Computed values

F6KTlZr (P-31c) | DFT-HSE06 | calculated E_gap: 6.05 eV